DFT results

MoPt2 (C2/m) was studied in TPSS, where its density of states within about 0.4 eV of the Fermi energy equals 0.599 states/eV per atom.

Neutral Va_Al in InAlPSb (Pmc21) (32-atom supercell, referenced to the pure elements) was studied in PET-MAD-S 1.6 (machine-learned potential), where its defect formation energy equals 2.99 eV.

Te_B in Ni2B (nickel boride) (I4/mcm) (site fraction 1/8) was studied in MACE-MPA-0 (machine-learned potential), where its substitution energy equals 3.34 eV.

A (0 0 1)-oriented surface of Ta2WGe3Si3 (C2) (film thickness 6.6 Å) was studied in PET-MAD-S 1.6 (machine-learned potential), where its E_surf equals 1.91 J/m².

AlVO4 (Cmcm) was studied in PET-OMat-S (machine-learned potential), where its minimum optical phonon frequency ω_min at the Γ point (imaginary modes negative) equals 196.8 cm-1.

Ta2VSi2 (tantalum vanadium silicide) (P4/mbm) was studied in GGA-PBEsol, where its ΔH_f equals -0.59 eV atom⁻¹.

Within r²SCAN, a (1 0 0)-oriented surface of NbIr intermetallic (Pmma) (film thickness 13.7 Å) is found to have an average nearest-neighbor distance of 2.680 Å, a slab thickness between the outermost nuclei of 11.66 Å and a shortest interatomic distance d_min of 2.649 Å.

O3-NaTiS2 (R-3m) was studied in HISS, where its computed bandgap energy equals 0.00 eV.